Computed values

## In₃GaAl₄SbAs₇ (space group Pm)
vdW-DF2 results
excess enthalpy over a mechanical mixture of Pm In₃GaAl₄Sb₈ and Pm In₃GaAl₄As₈: 20.49 meV/atom

## In₃GaAl₄Sb₇As (space group Pm)
DFT (PBEsol) results
excess enthalpy over a mechanical mixture of Pm In₃GaAl₄Sb₈ and Pm In₃GaAl₄As₈: 5.285 meV/atom